* AuAl2 (Fm-3m, cubic), fluorine trapped by the gold vacancy, F adjacent to 2 Al: r²SCAN shortest F-Al distance 1.84 Å, distance of F from the nearest ideal Au site (a vacated one) 1.38 Å
* Al (Fm-3m, cubic), F bound to a monovacancy, F adjacent to 3 Al: r²SCAN shortest F-Al distance 1.95 Å, distance of F from the nearest ideal Al site (a vacated one) 1.55 Å